First-principles data

Q: What does r2SCAN on HSE06 geometries give for platinum in an interstitial position in hexagonal GaN (charge +3, spin 1/2, about C1 symmetry, nucleus: N with 4 Ga at 1.96 to 2.03 Å and 1 Pt at 2.39 Å, 2.39 Å from the atom with the most spin) (remark: this charge is never the stable one; in a test radical the isotropic part was over 25% off the all-electron value)?
A: The isotropic part of the nitrogen-14 hyperfine tensor is 45.3 MHz and the ¹⁴N dipolar HFCC A_dip (A∥ = A_iso + 2A_dip) is 11.4 MHz.

Q: What does DD-PBE0 on HSE06 geometries give for a zinc atom occupying an aluminum lattice site next to a germanium atom occupying an aluminum lattice site in wurtzite AlN (charge -1, spin 1/2, about C1 symmetry, nucleus: N with 3 Al at 1.87 to 1.89 Å and 1 Ge at 1.99 Å, 1.99 Å from the atom with the most spin) (remark: this charge is never the stable one)?
A: The isotropic part of the nitrogen-14 hyperfine tensor is 76.7 MHz, the ¹⁴N dipolar HFCC A_dip (A∥ = A_iso + 2A_dip) is 6.54 MHz, the e²Qq/h (¹⁴N) is 1.40 MHz and the ∫(ρ↑ − ρ↓) dV over the atom's Voronoi cell is 0.149 electrons.

Q: What does DD-PBE0 on HSE06 geometries give for a copper atom occupying a boron lattice site in c-BN (charge -1, spin 1/2, about Cs symmetry, nucleus: N with 3 B at 1.49 to 1.51 Å and 1 Cu at 1.82 Å, 1.82 Å from the atom with the most spin)?
A: The isotropic part of the nitrogen-14 hyperfine tensor is 4.53 MHz, the ¹⁴N dipolar HFCC A_dip (A∥ = A_iso + 2A_dip) is 4.11 MHz, the e²Qq/h (¹⁴N) is -1.95 MHz and the ∫(ρ↑ − ρ↓) dV over the atom's Voronoi cell is 0.061 electrons.

Task: estimate the HSE06 result for Tc on Si's site in β-Si3N4 (P63/m) (charge 0, spin 1/2, about Cs symmetry, nucleus: N with 2 Si at 1.71 Å and 1 Tc at 2.02 Å, 2.02 Å from the atom with the most spin).
Answer: isotropic part of the nitrogen-14 hyperfine tensor -5.40 MHz, ¹⁴N dipolar HFCC A_dip (A∥ = A_iso + 2A_dip) 0.86 MHz, e²Qq/h (¹⁴N) -2.44 MHz, asymmetry parameter η 0.14, ∫(ρ↑ − ρ↓) dV over the atom's Voronoi cell 0.023 electrons and net s-electron spin within the atom's projector augmented-wave sphere -0.002 electrons